Compound; Case; Theory; Remark; log₁₀(r(oxidised Cu)/r(HfO2)), T = 150 °C; log₁₀(r(oxidised Cu)/r(HfO2)), T = 250 °C
Cu2O(100) with 5.6 bridging OH per nm² (a model of copper's native oxide) versus amorphous HfO2 with 6.7 OH per nm²; "initial uptake of tetrakis(dimethylamido)hafnium after the inhibitor butylphosphonic acid (100 Pa; a layer with a one-molecule gap in each cell wherever it stays), precursor at 10 Pa"; transition-state theory on r2SCAN+rVV10 (no better than guessing on published processes); "this method missed its lab check on sticking probabilities; first steps on ideal surfaces, not a film's selectivity; one patch of a glass that a learned potential made; this approach missed its lab check on selectivity; uptake on HfO2 may be too high; uptake on oxidised Cu is rough"; -31.1; -26.1